Computed values

When rhombohedral Al1 Mo3 Ta1 W3 in R3 is calculated with HISS, the computed band gap E_g is 0.00 eV.
We ran rev-vdW-DF2 on trigonal Hf1 S1 Se1 in P3m1 (ε_biax = -1.5% in the (0001) plane) and found that its V/N is 22.9 Å^3/atom.
When triclinic ordered In₂Al₀.₅Ga₀.₅N₂Sb in P1 is calculated with r2SCAN, the density of states within about 0.4 eV of the Fermi energy is 0.201 states/eV per atom.
We ran PBEsol on tetragonal ordered In₀.₈Ga₀.₂P in I-4 (remark: doubtful) and found that its low-frequency dielectric constant is 14.1.
When Nb4C2SiSn in P-6m2 is calculated with PBEsol, the formation energy is -0.59 eV per atom.
We ran HSE06 on tetragonal Si1 Ti1 V1 in P4/nmm (+2% [100] uniaxial strain) and found that its computed band gap E_g is 0.00 eV.
We ran GAM on monoclinic Mo1 Ta4 Ti1 in C2/m (+0.75% [100] uniaxial strain) and found that its density of states within about 0.2 eV of the Fermi energy is 1.271 states/eV per atom.
When Na2SnGeCl6 in R3 is calculated with PBEsol, the aggregate compressional wave velocity V_P is 2.388 km/s, the transverse sound velocity v_t of the polycrystalline aggregate is 1.277 km/s and the elastic-constant Debye temperature T_D is 140.4 K.
We ran HSE06 on tetragonal Al2 Fe1 Ir2 Ni1 Ti2 in P-4m2 and found that its second-order elastic constant C33 is 331.5 GPa, its second-order elastic constant C44 is 146.2 GPa, its VRH Poisson's ratio is 0.293, its aggregate compressional wave velocity V_P is 6.019 km/s, its transverse sound velocity v_t of the polycrystalline aggregate is 3.258 km/s and its elastic-constant Debye temperature T_D is 457.7 K.
When monoclinic C2 Mo2 Ta1 V1 in Cm is calculated with PET-OMat-S (machine-learned potential), the G_Hill is 49.15 GPa, the polycrystalline Young's modulus (Hill) is 137.5 GPa, the VRH Poisson's ratio is 0.399, the aggregate compressional wave velocity V_P is 5.452 km/s, the transverse sound velocity v_t of the polycrystalline aggregate is 2.237 km/s and the elastic-constant Debye temperature T_D is 323.8 K.
When orthorhombic Ca3 O4 V1 in Cmmm is calculated with PBEsol+DMFT (remark: not the ground state), the largest paramagnetic-state d-shell local moment at long times is 2.937 μB and the max. instantaneous d moment is 3.005 μB.
We ran WC on cubic Li1 Nb1 Pt1 Zn1 in F-43m and found that its harmonic mean of the directional hole effective masses is 0.220 m_0.
When rhombohedral Mo1 O12 Y6 in R-3 ([11-20], [1-100] shear strain component = +3%) is calculated with PBEsol, the strain energy is 2.195 meV atom⁻¹ and the shear stress is 1.774 GPa.
We ran HSE06 on rhombohedral ordered Ge₀.₅Si₅.₅C in R3m (-2.4% [0001] uniaxial strain) and found that its V/N is 17.1 Å^3/atom.
When cubic Laves phase NaPt₂ is calculated with r2SCAN, the formation energy is -0.43 eV per atom.
When Ni3S in Cmcm (+4.5% biaxial strain in the (001) plane, other dimensions held) is calculated with PET-OMat-S (machine-learned potential), the strain energy is 55.28 meV atom⁻¹ and the average of the two in-plane principal stresses (tension taken as positive) is 14.52 GPa.
When NbRuIrCu in Pmmm is calculated with MACE-MPA-0 (machine-learned potential), the V/N is 14.4 Å^3/atom.
When Li3BiS4 in I-42m is calculated with PBEsol, the second-order elastic constant C33 is 37.71 GPa, the second-order elastic constant C44 is 17.20 GPa, the VRH Poisson's ratio is 0.340, the aggregate compressional wave velocity V_P is 3.616 km/s, the transverse sound velocity v_t of the polycrystalline aggregate is 1.783 km/s and the elastic-constant Debye temperature T_D is 212.9 K.
When tetragonal Al1 Rb1 Te2 in I4/mcm (constrained to the KAlTe₂ lattice) is calculated with B3PW91, the computed band gap E_g is 2.96 eV.
When Al2PAs in R3m (+2.25% biaxial strain in the (0001) plane) is calculated with PBEsol on HSE06 bands + spin-orbit coupling, the isotropic average of the electron mobility at T = 300 K is 390.6 cm²/(V s), the electron mobility at 300 K averaged over directions in the strained plane is 433.9 cm²/(V s), the electron mobility μ_⊥ (perpendicular to the strained plane, T = 300 K) is 303.9 cm²/(V s) and the out-of-plane hole mobility at 300 K (normal to the strain plane) is 453.4 cm²/(V s).
When trigonal Hf1 S2 Se2 Sn1 in P-3m1 (ε_biax = -1.5% in the (0001) plane) is calculated with r2SCAN+D3(BJ), the lattice parameter a is 3.648 Å, the lattice parameter c is 12.20 Å, the mass per unit volume is 6.132 g/cm3, the average nearest-neighbor distance ⟨d_NN⟩ is 2.604 Å, the minimum first-shell distance around S is 2.566 Å and the maximum distance from S to its first-shell neighbors is 2.566 Å.
When orthorhombic B1 Nb1 W1 in Cmcm is calculated with optB86b-vdW, the formation energy is -0.51 eV per atom.
We ran optB86b-vdW on trigonal Mg1 Se3 Zn2 in P3m1 and found that its formation energy is -0.86 eV per atom.
When tetragonal Al1 Mo1 in P4/mmm is calculated with rMS-RPBEl, the V/N is 15.3 Å^3/atom.